{"compound": "Ba2SrCaO4", "space_group": "P4/mmm", "method": "PBEsol", "elastic Debye temperature [K]": 376.2}
{"compound": "La2Pd4Pt2Ga", "space_group": "C2/m", "method": "r²SCAN", "mean distance from Pt to its 10 nearest neighbours [Å]": 2.855, "mean distance from Pd to its 10 nearest neighbours [Å]": 2.902}
{"compound": "HfZr7N8O4", "space_group": "Imm2", "method": "r²SCAN", "volume [Å³ per atom]": 18}
{"compound": "MgIr2Sn2", "space_group": "P2/c", "method": "r²SCAN", "density of states within about 0.4 eV of the Fermi level [states/eV per atom]": 0.377}